Simulation summary

HSE predicts that ScHf2TaO8 in I-4, No. 82 has a calculated minimum direct energy gap of 5.581 eV. r²SCAN predicts that Sr2AgInO4 in P4/mmm has a calculated minimum direct energy gap of 2.130 eV. HSE06@PBE gives NaSrP in P-62m (-1% biaxial strain in the (0001) plane) a calculated minimum direct energy gap of 2.094 eV. r2SCAN+D3(BJ)-ATM predicts that In7PAs6 in R3, No. 146 has a calculated minimum direct energy gap of 0.280 eV. WC gives In2GaAlN4 in Cm (+2% biaxial strain in the (001) plane) a calculated minimum direct energy gap of 0.658 eV. WC gives RbAgO in I4/mmm (-0.5% biaxial strain in the (100) plane) a calculated minimum direct energy gap of 1.454 eV. PBE0 gives Bi2PbTiO6 in Pmm2, No. 25 a calculated minimum direct energy gap of 3.348 eV. HSE06@PBE predicts that W2MoO9 in Cmmm, No. 65 ((001) in-plane biaxial strain of +1.5%) has a calculated minimum direct energy gap of 2.436 eV. GGA-PBE gives ordered Ge0.5Si2.5N4 in Pm, No. 6 (applied [001]–[010] shear of +2.25%) a calculated minimum direct energy gap of 4.077 eV. HSE06@PBE gives Ca3GeS in Imma, No. 74 (uniaxially strained by -4.5% along [010]) a calculated minimum direct energy gap of 1.103 eV. GGA-PBE gives a two-dimensional (2D) nanosheet of BiSbS3 a calculated minimum direct energy gap of 1.262 eV. GW (G0W0@LDA) gives GeTe in P63mc a calculated minimum direct energy gap of 1.218 eV. HSE06@PBE gives LiAgCl2 in R-3m, No. 166 a calculated minimum direct energy gap of 4.591 eV. GLLB-SC predicts that Mg2Cd4S3Se3 in P3m1 (at 8 GPa) has a calculated minimum direct energy gap of 2.440 eV. GW (G0W0@PBE) predicts that ordered Mg0.5Cd0.5S in P3m1, No. 156 (uniaxially strained by -3% along [11-20]) has a calculated minimum direct energy gap of 3.073 eV. r²SCAN predicts that ordered Mg0.5Cd0.5Se in R3m, No. 160 (+1% biaxial strain in (10-10), no Poisson relaxation) has a calculated minimum direct energy gap of 1.777 eV.